According to GFN1-xTB (tight binding), CGeSi4 (Imm2) has a θ_D from elastic constants of 540.9 K.

At the GGA-PBE level, TaLi2PO6 (R-3, #148) shows a θ_D from elastic constants of 728.5 K.